First-principles data

crystal	method	high-frequency edge of the phonon DOS [cm⁻¹]	phonon band center [cm⁻¹]	Debye temperature from the mean phonon frequency [K]	width of the largest phonon bandgap [cm⁻¹]	zero-point energy [meV/atom]	specific heat at constant volume at 298 K [J/g·K]
linnaeite (Co₃S₄)	r2SCAN meta-GGA	405	275	527	0	51.1	0.490